Simulation summary

- Mn2Fe5Al (space group I4/mmm), (100) surface, 5.8 Å film: HSE06 hybrid DFT (remark: doubtful) work function Φ 4.56 eV
- HfAgGe2 (space group P4/nmm), Al substituting for Ge (next to 4 Ge and 4 Hf), 1 in 16: HSE06 hybrid DFT density of states within about 0.4 eV of the Fermi energy 0.345 states/eV per atom
- Cd6SSe4Te (space group Cm), neutral Cd vacancy (site 5 of 6), 36-atom cell, from the pure elements: HSE06 hybrid DFT (remark: doubtful: it includes the strain energy of another functional's geometry) formation energy E$_{f}$ 4.27 eV
- triclinic HfNb$_{4}$WC$_{4}$ (space group #2), neutral carbon vacancy (next to 1 Hf, 3 Nb and 2 W), 30-atom cell: r2SCAN meta-GGA density of states within about 0.4 eV of the Fermi energy 0.371 states/eV per atom